Computed values

formula & space group & system & functional & remark & ε(0/-1) − E$_{VBM}$ in the bulk [eV] \\
\hline
Ge & Fd-3m, No. 227 & Fe on Ge's site at the perfect screw dislocation, Burgers vector 1/2⟨110⟩, line along ⟨110⟩, core structure: glide set, reconstructed with a double period, one defect per 16.1 Å of line & r2SCAN & not checked against measurements & 0.04 \\